First-principles data

[r²SCAN+U] monoclinic PbFe3P4O14 [P2_1/c]: effective electron mass in the a direction = 5.3 m_0
[r²SCAN] HfTi2Pd4As4 [Pm]: elastic stiffness C11 = 175 GPa, elastic stiffness C12 = 106 GPa, elastic stiffness C13 = 95.6 GPa, elastic stiffness C22 = 196 GPa, elastic stiffness C23 = 119 GPa, elastic stiffness C33 = 247 GPa
[r²SCAN] orthorhombic BiAg5Sc6 [Immm]: per-atom electron population of the occupied Bi(6p) states = 4.0, band center ε_6p − E_F of occupied Bi states = -3.54 eV
[r²SCAN] tetragonal In4ZrMg3 [I4/mmm]: free-carrier plasma frequency = 4.65 eV, rms band velocity at the Fermi level = 6.78 ×10⁵ m/s, product of electrical resistivity ρ and carrier mean free path λ = 16.9 ×10⁻¹⁶ Ω m², lowest plasma frequency ω_p = 4.55 eV, maximum plasma frequency = 4.85 eV, ρλ product along the best axis = 14.6 ×10⁻¹⁶ Ω m²
[r²SCAN] tetragonal GaZn5Ag2 [I4mm]: mean Bader atomic volume of silver = 18.0 Å3, mean Bader atomic volume of zinc = 13.9 Å3, mean Bader atomic volume of gallium = 16.7 Å3
[r²SCAN] orthorhombic MnAs3 [Pnma]: magnetisation μ_0M = 0.51 T, spin polarization at E_F = 14 %
[r²SCAN] monoclinic WCaSrBaO6 [Cm]: zz component of the Ba electric-field-gradient tensor in its principal axis system = -6.49 ×10²¹ V/m², Ba quadrupolar asymmetry parameter η_Q = 0.67, magnitude of e²qQ/h at the Ba site = 37.0 MHz, maximum barium nuclear quadrupole resonance (NQR) frequency = 19.9 MHz, zz component of the Sr electric-field-gradient tensor in its principal axis system = -3.12 ×10²¹ V/m², Sr quadrupolar asymmetry parameter η_Q = 0.35
[r²SCAN] monoclinic Ta4Cu2O11 [C2/c]: effective mass of holes along c* = 1.2 m_0, hole effective mass along the b axis = 1.3 m_0, m_h* along a = 2.6 m_0
[r²SCAN+rVV10] KCdAsBr6 [P312]: mean Bader atomic volume of potassium = 22.0 Å3, mean Bader atomic volume of cadmium = 16.9 Å3, mean Bader atomic volume of arsenic = 15.9 Å3, mean Bader atomic volume of bromine = 39.1 Å3
[r²SCAN] orthorhombic PdCoSc3 [Fmmm]: free-carrier plasma frequency = 1.93 eV, rms band velocity at the Fermi level = 2.45 ×10⁵ m/s, product of electrical resistivity ρ and carrier mean free path λ = 35.8 ×10⁻¹⁶ Ω m², lowest plasma frequency ω_p = 1.59 eV, maximum plasma frequency = 2.22 eV, ρλ product along the best axis = 30.3 ×10⁻¹⁶ Ω m²
[r²SCAN] rhombohedral BiLaRa2O6 [R-3]: electron DOS effective mass = 1.0 m_0, electron effective density of states (Nc) at 300 K = 2.6e+19 per cm³, CB1–CB2 separation = 3.34 eV, effective mass of holes = 3.6 m_0, hole density-of-states effective mass = 20 m_0, valence-band effective DOS at 300 K = 2.2e+21 per cm³
[r²SCAN+rVV10] monoclinic TcTlH2Cl8 [C2/m]: elastic stiffness C44 = 8.0 GPa, elastic stiffness C55 = 9.6 GPa, elastic stiffness C66 = 8.7 GPa, elastic stiffness C15 = -0.9 GPa, elastic stiffness C25 = -1.4 GPa, elastic stiffness C35 = 1.1 GPa
[HSE] orthorhombic CoNiCuO4 [Imma]: calculated smallest direct band-gap energy E_g,dir = 1.29 eV
[HSE] rhombohedral CrMnK3O8 [R3m]: calculated smallest direct band-gap energy E_g,dir = 2.10 eV, calculated SOC-corrected band gap = 2.05 eV
[r²SCAN] tetragonal BiIn8Mg2 [P4/mmm]: 5s-projected local density of states at the Fermi level per eV per indium atom = 0.14, 5p-projected local density of states at the Fermi level per eV per indium atom = 0.30, 6s-projected local density of states at the Fermi level per eV per bismuth atom = 0.051, 6p-projected local density of states at the Fermi level per eV per bismuth atom = 0.49
[r²SCAN] trigonal Fr3KSe2O6 [P-3m1]: zz component of the K electric-field-gradient tensor in its principal axis system = -0.039 ×10²¹ V/m², K quadrupolar asymmetry parameter η_Q = 0.00, magnitude of e²qQ/h at the K site = 0.057 MHz, maximum potassium nuclear quadrupole resonance (NQR) frequency = 0.029 MHz, zz component of the Se electric-field-gradient tensor in its principal axis system = -32.1 ×10²¹ V/m², Se quadrupolar asymmetry parameter η_Q = 0.00
[HSE] hexagonal K2BO3 [P6_3/mmc]: calculated smallest direct band-gap energy E_g,dir = 2.13 eV
[r²SCAN+U] orthorhombic Am3FeO6 [Cmc2_1]: mean Bader atomic volume of iron = 10.4 Å3, mean Bader atomic volume of americium = 17.5 Å3, mean Bader atomic volume of oxygen = 13.6 Å3
[r²SCAN+rVV10] monoclinic RbCsGeS3 [C2/m]: electron DOS effective mass = 1.5 m_0, electron effective density of states (Nc) at 300 K = 4.6e+19 per cm³, CB1–CB2 separation = 0.67 eV, effective mass of holes = 3.9 m_0, hole density-of-states effective mass = 3.8 m_0, valence-band effective DOS at 300 K = 1.9e+20 per cm³
[r²SCAN] monoclinic CuPtSr2 [P2_1/m]: G-modulus = 22.3 GPa, Young's modulus E = 56.8 GPa, Poisson coefficient = 0.27, mass density = 6.65 g/cm³, bulk modulus B = 41.3 GPa, elastic anisotropy index Aᵁ = 0.27
[r²SCAN] rhombohedral Sn2Zn2Ni3 [R3m]: density of states at the Fermi energy including spin-orbit interaction = 0.47 per eV per atom
[r²SCAN] orthorhombic Zn3Hf2 [Cmcm]: calculated SOC-corrected band gap = 0.00 eV
[r²SCAN+U] trigonal WNaCsF6 [P-31c]: electron DOS effective mass = 19 m_0, electron effective density of states (Nc) at 300 K = 2.1e+21 per cm³, energy separation to the next conduction band of the same spin = 0.00 eV, separation between E_c↑ and E_c↓ = 0.95 eV, hole density-of-states effective mass = 24 m_0, valence-band effective DOS at 300 K = 3e+21 per cm³
[r²SCAN] cubic WTbSrKO6 [F-43m] (remark: 4f levels left out): ΔE_hull = 36 meV per atom, mass density = 6.56 g/cm³, formation enthalpy with spin-orbit coupling = -2.933 eV per atom
[r²SCAN+rVV10] Sr3CeS7 [Imm2]: zz component of the Ce electric-field-gradient tensor in its principal axis system = -5.97 ×10²¹ V/m², Ce quadrupolar asymmetry parameter η_Q = 0.75
[r²SCAN] cubic Ni16Mg6Ge7 [Fm-3m]: incompressibility = 150 GPa
[r²SCAN] hexagonal Al3RuLa3Si2 [P-62m], Mössbauer signal from 99Ru nuclei: Ru Mössbauer isomer shift with respect to ruthenium metal = -0.21 mm/s, e²qQ for Ru = -0.38 mm/s, zz component of the Ru electric-field-gradient tensor in its principal axis system = -4.97 ×10²¹ V/m², Ru quadrupolar asymmetry parameter η_Q = 0.00
[r²SCAN+rVV10] CsKTiSe3 [C2/m]: electron effective mass = 4.00 m_0
[r²SCAN+rVV10] triclinic Mo2FeTe4 [P1]: mean Bader atomic volume of iron = 11.9 Å3, mean Bader atomic volume of molybdenum = 15.1 Å3, mean Bader atomic volume of tellurium = 33.1 Å3
[HSE] trigonal CdHgLiF6 [P312]: calculated smallest direct band-gap energy E_g,dir = 0.82 eV
[r²SCAN] orthorhombic AlZnZrMg [Pmmm]: real dielectric function ε_1(633 nm) = 4.9, imaginary permittivity ε″ at 633 nm = 16
[r²SCAN] orthorhombic Ni4Nb3Ge4 [Immm]: magnetisation μ_0M = 0.11 T, spin polarization at E_F = -12 %